- PtAuF4 (C2/m): rMS-RPBEl density of states N(E) averaged over approximately EF ± 0.2 eV 1.205 states/eV per atom
- Pb2HgSSe2 (I4mm): r²SCAN density of states N(E) averaged over approximately EF ± 0.2 eV 0.127 states/eV per atom